Calculated properties

At the r²SCAN level, a neutral missing magnesium atom in MgSc2HfN4 (P2/m) (32-atom cell, from the pure elements) shows a defect formation energy of 6.35 eV.
At the HSE06 level, a neutral missing yttrium atom (site 3 of 3) in Y5CS5 (P-1) (33-atom cell, from the pure elements) (remark: doubtful: it includes the strain energy of another functional's geometry) shows a defect formation energy of 3.99 eV.
At the HSE06 level, a neutral silicon-on-palladium antisite in Hf3Pd4Ge2Si2 (C2/m) (33-atom cell, from the pure elements) (remark: doubtful: it includes the strain energy of another functional's geometry) shows a defect formation energy of 2.49 eV.
According to r²SCAN, a neutral Zr-on-Co antisite (site 1 of 5) in ZrCo3Si2 (C2/m) (36-atom cell, from the pure elements) has a defect formation energy of 2.05 eV.
At the MACE-MPA-0 (machine-learned potential) level, a neutral missing oxygen atom (site 4 of 4) in ordered Mg0.625Zn0.375O (P2/m) (32-atom cell, from the pure elements) shows a defect formation energy of 6.03 eV.
At the r²SCAN level, a neutral bromine interstitial in ruthenium(III) bromide (P63/mcm) (24-atom cell, Ru-rich) (remark: doubtful: it includes the strain energy of another functional's geometry) shows a defect formation energy of 2.46 eV.
According to optB88-vdW, a neutral vanadium-on-magnesium antisite in MgVF6 (R-3) (32-atom cell, from the pure elements) (remark: doubtful: it includes the strain energy of another functional's geometry) has a defect formation energy of 1.43 eV.
According to SOGGA11, a neutral missing antimony atom in ZrNbSb (Pnma) (24-atom cell, from the pure elements) (remark: doubtful: it includes the strain energy of another functional's geometry) has a defect formation energy of 3.60 eV.
According to HSE06, a neutral Ta interstitial in TaAl (P63/mmc) (36-atom cell, Ta-rich) (remark: doubtful: it includes the strain energy of another functional's geometry) has a defect formation energy of 4.13 eV.
According to r²SCAN, a neutral missing palladium atom (next to 2 Mn and 10 Pd) in MnPd8 (I4/mmm) (27-atom cell, Mn-rich) (remark: doubtful: it includes the strain energy of another functional's geometry) has a defect formation energy of 1.03 eV.
According to MACE-MPA-0 (machine-learned potential), a neutral missing niobium atom in SrNb6Sn6 (P6/mmm) (26-atom cell, from the pure elements) has a defect formation energy of 1.45 eV.
At the HSE06 level, a neutral In-on-Ni antisite in NiAgIn4 (P4/mmm) (24-atom cell, from the pure elements) (remark: doubtful: it includes the strain energy of another functional's geometry) shows a defect formation energy of 1.21 eV.